Within r2SCAN, Sb substitution for Si at the Si-terminated CoSi2(111) ∥ N-terminated wurtzite AlN(000-1) CSL interface (substituting at the most open Si lattice site, areal density one solute per 1.10 nm², 9:13 cell matching, rotation angle 13.9°, AlN in-plane strains of 0.7% and 0.7%) (remark: not checked against measurements; an idealized interface, with no sites tried inside the AlN) is found to have a segregation energy E_seg (zero: solute substituting in bulk CoSi2, negative: bound) of -1.18 eV.
CoSi2(111) (Si-terminated)/WC-type TaN(0001) (N-terminated) CSL interface with Cl in place of Co (solute at the most compressed of the Co sites, 0.86 nm² of interface per solute, matching 7:12 surface unit cells, rotated 10.9°, TaN at -2.2% and -2.2% strain) was studied in r2SCAN (remark: not checked against measurements; an idealized interface, with no sites tried inside the TaN; a lower structure may exist; the clean interface may be only metastable), where its segregation energy E_seg (zero: solute substituting in bulk CoSi2, negative: bound) equals -0.59 eV.
Ti substituting for Si at the Σ9 (221)[1-10] symmetric tilt grain boundary in fluorite CoSi2 (one solute atom per 1.27 nm²) was studied in r2SCAN (remark: not checked against measurements; the solute relaxes over 1 Å off that site), where its min E_seg vs. substitutional solute in bulk CoSi2 (E_seg < 0: segregation favored) equals -1.27 eV.